Task: estimate the r²SCAN result for yttrium replacing silicon ($\mathrm{Y_{Si}}$) in trimolybdenum silicide (Pm$\bar{3}$n, no. 223) (remark: not checked against measurements).
Answer: solution energy (against bulk Y and bulk Si) 4.55 eV

Q: What does r2SCAN+rVV10 give for pristine GaAs(110) after adsorption of 8.9 HCl/nm² (1.35 nm² slab cell) (remark: a rebuilt layer, which a real surface needn't reach)?
A: The mean Bader charge before the modification (surface Ga bonded to 1 Cl of the added atoms) is 0.70 e, the mean Bader charge after the modification (surface Ga bonded to 1 Cl of the added atoms) is 1.03 e, the mean length of the intact back bonds to As before the modification (surface Ga bonded to 1 Cl of the added atoms) is 2.438 Å and the mean length of the intact back bonds to As after the modification (surface Ga bonded to 1 Cl of the added atoms) is 2.444 Å.

Q: What does LAK with a full core hole on r2SCAN geometries give for an O atom (neighbours Ga at 1.87 Å (which has 4 O), Ga at 1.91 Å (4 O), Ga at 2.01 Å (5 O), Zn at 2.37 Å (4 O); 2.94 Å from the defect) at an O vacancy (charge 0; the missing O was bonded to 1 Ga and 2 Zn; nearest metals Ga at 1.5 Å, Zn at 1.5 Å, Zn at 1.9 Å, Ga at 3.0 Å and Zn at 3.3 Å) in amorphous GaZnO_x (Ga/Zn = 1/2) (smeared by 1 eV, energy axis anchored to the peak position measured for ZnO) (remark: not checked against measurements; a learned potential made the glass)?
A: The peak cross-section of the O K-edge absorption (1st of 3 peaks) is 1.35 Mb, the peak cross-section of the O K-edge absorption (2nd of 3 peaks) is 0.81 Mb and the peak cross-section of the O K-edge absorption (3rd of 3 peaks) is 0.50 Mb.

Q: What does r2SCAN ΔSCF on r2SCAN+rVV10 geometries give for an O atom (bonded to C; O-C 1.17 Å; one of 2 alike) of intact adsorbed Mo(CO)6 on bare (111)-oriented palladium surface (θ = 0.95 nm⁻²) (remark: not checked against measurements; at best metastable, as a reacted form is lower)?
A: The core-level O 1s binding-energy shift (relative to O bonded to C in gaseous hexacarbonylmolybdenum, after adding the adsorbate-free surface's work function) is -3.19 eV, the initial-state part of the O 1s shift (relative to O bonded to C in gaseous hexacarbonylmolybdenum, after adding the adsorbate-free surface's work function) is -0.60 eV and the final-state (screening) part of the O 1s shift (relative to O bonded to C in gaseous hexacarbonylmolybdenum, after adding the adsorbate-free surface's work function) is -2.59 eV.